DFT results

Compound & Space group & Case & Method & Remark & Result \\
\hline
amorphous HfO$_{2}$ surface with OH at an areal density of 6.7 nm⁻² & - & Cl atom (bonded to Ge, and to Hf of the surface) of intact adsorbed GeCl4, adsorbed at a surface density of 0.84 × 10¹⁴ per cm² & r²SCAN ΔSCF on r²SCAN+rVV10 geometries & its lab check passed, but had no case like this; one small patch, and a learned potential made the glass; at best metastable, as a reacted form is lower & E$_{B}$(Cl 2p3/2) (adsorbate-free surface E$_{vac}$ = 0, calibrated to one experimental line) 203.10 eV \\
α-quartz SiO2 & P3221 & N on O's site next to interstitial Li, charge -1, spin 1/2, about C1 symmetry, nucleus: Si with 4 O at 1.66 to 1.74 Å, with the most spin & PBEsol on HSE06 geometries & this charge is never the stable one & Voronoi spin population of the atom 0.451 electrons \\
corundum (aluminium oxide) & - & Te atom occupying an O lattice site (Te$_{O}$), spin-polarized, total moment 0 μB at charge state +4 and 1 μB at charge state +3 & DD-r²SCAN & it has rearranged away from the named sites; one charge is never the lowest (negative U); an unsure charge correction & generalized coordinate change ΔQ, charge states +4/+3 2.99 amu^½ Å; largest shift in atomic position between the relaxed +4 and +3 charge states 0.23 Å \\
4H-SiC & P63mc & Mg on Si's site next to Mg on Si's site, on the hexagonal site of Si and the quasi-cubic site of Si, net spin 3 μB at charge -1 and 2 μB at charge -2, in a metastable form at charge -2 & HISS & the spin is unsure; the pair isn't bound at some charges; such values missed their lab check & vertical transition energy for radiative electron capture, initial charge state -1 1.80 eV; vertical photoionization energy for electron emission from charge state -2 2.78 eV; vertical luminescence energy for valence-band hole capture, initial defect charge -2 0.90 eV; vertical optical transition energy for hole ionization at q = -1 1.89 eV \\